Simulation summary

Within DFT (PBE), BiSb₃Se₂S₄ (space group No. 6) (remark: doubtful: it includes the strain energy of another functional's geometry) is found to have a mixing enthalpy with respect to Cm BiSb₃Se₆ and Cm BiSb₃S₆ of -7.610 meV atom⁻¹.